Computed values

Within optB88-vdW//rev-vdW-DF2, the reaction Mo(CH2CHCH2)* → Mo* + CH2CHCH2* on Mo(110) (remark: the same calculation in rev-vdW-DF2 missed its lab check) is found to have an activation barrier from the adsorbed reactant of 0.51 eV.
The reaction Mo(CO)6 → Mo(CO)5* + CO on dehydrated amorphous SiO$_2$ with 1.4 free OH groups per nm² and strained, exposed Si atoms (A = 1.45 nm² per cell) was studied in ωB97M-V//r²SCAN+rVV10 (remark: r2SCAN+rVV10 missed its lab check on barriers; one patch of a glass that a learned potential made; the slab has a lower form), where its activation barrier (from the adsorbed state) equals 1.28 eV and its transition-state energy (relative to the separated reactants) equals 0.58 eV.
Within PBE0-D3(BJ), the gas-phase reaction Ru(EtCp)Me(CO)2 + SiH4 → Ru(EtCp)H(CO)2 + SiH3Me (remark: not checked against measurements) is found to have a reaction enthalpy at 298 K of -70.8 kJ/mol and a reaction entropy at 298 K and 1 bar of 21 J/(mol K).
PtCu$_3$ [Pm$\bar{3}$m] (r2SCAN-relaxed structure) was studied in LAK + Boltzmann transport with a constant relaxation time (remark: the same calculation in r2SCAN missed its lab check on Hall coefficients for a constant mean free path; the mean Hall coefficient's sign depends on the scattering that is assumed), where its ordinary weak-field Hall coefficient at 295 K (negative if electron-like) equals -0.497 ×10⁻¹⁰ m³/C.
polar orthorhombic (Pca21) Hf$_{0.5}$Zr$_{0.5}$O$_2$ with Si on 6.25% of the cation sites ((111) film, equibiaxial strain -1%, one SQS realization, cell contents Hf$_{15}$Zr$_{15}$Si$_2$O$_{64}$) was studied in r²SCAN+rVV10, where its mean Born effective charge of Si equals 4.39 e, its mean Born effective charge of Hf equals 5.23 e, its mean Born effective charge of Zr equals 5.30 e and its mean Born effective charge of O equals -2.60 e.
Within HSE06, nickel replacing germanium in rutile GeO$_2$ (lowest-energy structure taken separately for each charge) (remark: the supercell may bias an open shell's anisotropy; not checked against measurements) is found to have a transition level above the valence band top at a hydrostatic volume change of -1.5% (-1/-2) of 2.349 eV, a transition level above the valence band top at a hydrostatic volume change of +1.5% (-1/-2) of 2.150 eV, a transition level above the valence band top at -2% biaxial strain in the (001) plane (-1/-2) of 2.341 eV, a transition level above the valence band top at +2% biaxial strain in the (001) plane (-1/-2) of 2.181 eV, a transition level above the valence band top at -1% strain under uniaxial stress along [100] (-1/-2) of 2.266 eV and a transition level above the valence band top at +1% strain under uniaxial stress along [100] (-1/-2) of 2.243 eV.
Within PBEsol on r²SCAN+rVV10 geometries, a substrate-free Hf$_{0.5}$Zr$_{0.5}$O$_2$ film 4 cation layers thick, cut parallel to the (001) plane of the monoclinic P21/c crystal (Hf/Zr in alternate layers, double-sided adsorption, 2 H$_2$O per side, cell area 27 Å²) (remark: the same calculation in r2SCAN+rVV10 missed its lab check) is found to have a surface energy (mean of both faces, relative to the crystal and free H2O at 0 K) of -0.14 J/m2 and an energy change from the bare film (per H2O taken up, negative if favorable) of -1.441 eV.
the decomposition SiCl$_3$* → SiCl$_2$* + Cl* over Si-terminated IrSi(011), indexed with b < a < c was studied in r²SCAN+rVV10//rev-vdW-DF2 (remark: the same calculation in rev-vdW-DF2 missed its lab check), where its activation barrier from the adsorbed reactant equals 0.03 eV.
An O atom (neighbours Zn at 1.95 Å (which has 5 O), In at 2.09 Å (4 O), In at 2.21 Å (6 O); 2.86 Å from the defect) at an O vacancy (charge +1; the missing O was bonded to 3 In and 1 Zn; nearest metals In at 2.2 Å, In at 2.2 Å, Zn at 2.7 Å, In at 2.8 Å and Zn at 3.7 Å) in amorphous In-Ga-Zn oxide (In:Ga:Zn = 10:1:1) was studied in HSE06 on r²SCAN geometries (remark: not checked against measurements; a learned potential made the glass; this form is never the stable one in HSE06), where its isotropic ¹⁷O hyperfine coupling equals -72.0 MHz, its principal ¹⁷O hyperfine value (smallest in size) equals -52.0 MHz, its principal ¹⁷O hyperfine value (middle in size) equals -53.0 MHz and its principal ¹⁷O hyperfine value (largest in size) equals -110 MHz.
the aqueous cleavage of the Si-Si bond of Si(OSiH3)(SiH3)2-SiH3 (a cluster model of silicon under its native oxide) by water (in pure water, 3 extra waters treated explicitly, associative pathway other than the most favorable one found) was studied in ωB97M-V/C-PCM//B3LYP-D4 (remark: this method missed its lab check), where its Gibbs energy barrier at 25 °C (largest rise from the reactants or any minimum reached first) equals 131.2 kJ/mol.
the gas-phase dissociative electron attachment e⁻ + MoBr2(CO)2 → MoBr(CO)2 + Br⁻ was studied in B2GP-PLYP-D3(BJ)//ωB97X-D3(BJ) (remark: not checked against measurements; a ground state's spin is unsure), where its thermochemical threshold energy at 0 K equals 0.33 eV.
An In atom (bonded to 5 O; to 6 O without the defect; 2.52 Å from the defect) at an O vacancy (charge 0; the missing O was bonded to 3 In; nearest metals In at 2.0 Å, Zn at 2.2 Å, In at 2.4 Å, In at 2.5 Å and In at 2.9 Å) in amorphous 5:1:3 indium-gallium-zinc oxide was studied in r2SCAN (remark: such values missed their lab check, which had only other elements; a learned potential made the glass; the structure isn't a minimum in HSE06; it may ionize in a larger cell), where its quadrupole coupling C_Q of ¹¹⁵In equals 158 MHz and its field-gradient asymmetry η equals 0.89.